Calculated properties

Crystal	Functional	Remark	Result
decomposition of surface-bound SiF3CH3 to surface-bound SiF2CH3 and fluorine adatom on Ru(0001)	optB88-vdW//rev-vdW-DF2	the same calculation in rev-vdW-DF2 missed its lab check; DFT didn't follow the whole path	activation energy from the adsorbed reactant 0.50 eV; apparent activation barrier, referenced to the gas-phase reactant 0.11 eV
CCC(a) → C2(a) + C(a) on the molybdenum (110) surface	rev-vdW-DF2	this method missed its lab check	activation energy from the adsorbed reactant 0.87 eV